Formula  System  Theory  Remark  Local s spin magnetization inside the PAW sphere [electrons]  Atomic p spin population (PAW sphere) [electrons]
low-density amorphous InGaZnO4 (4.75 g/cm³)  O atom (neighbours Ga at 1.79 Å (which has 3 O), Zn at 1.87 Å (3 O), In at 2.18 Å (5 O); 3.29 Å from the defect) at an O vacancy (charge +1; the missing O was bonded to 2 In and 1 Ga; nearest metals In at 1.6 Å, Ga at 1.9 Å, Zn at 2.5 Å, In at 2.8 Å and Ga at 3.0 Å)  HSE06 on r2SCAN geometries  a learned potential made the glass; this form is never the stable one in HSE06  0.003  0.051